| crystal | space group | case | functional | remark | result |
|---|---|---|---|---|---|
| pyrite-type NiS2 | - | (201) surface | r²SCAN | - | surface energy 0.76 J/m² |
| orthorhombic BaGe2O5 | Cmce | - | r²SCAN | - | energy of formation -2.24 eV per atom |
| RbAu3Sn4 | P4/mmm | - | r²SCAN | - | net moment 0.00 μB per atom |
| tetragonal YRhIn5 | P4/mmm | - | Meep, on r2SCAN | - | wire-grid extinction ratio at 248 nm 21.9 dB; wire-grid transmittance at 248 nm 48 % |
| tetragonal YThAs2 | I41/amd | (001) surface | r2SCAN+rVV10 | - | surface energy 0.97 J/m² |
| orthorhombic HfSnS3 | Pnma | - | a model fitted to full electron-phonon transport (PBEsol, on bands fitted to HSE06's) | - | peak power factor with holes 5 μW/(cm K²) |
| Ti3GeO8 | C222 | - | r2SCANh | without LO-TO splitting | top optical phonon 845 cm⁻¹ |
| cubic La2CdO4 | Fd-3m | - | r²SCAN | - | density 5.93 g/cm³; energy above competing phases 205 meV/atom; cohesive energy 5.68 eV/atom |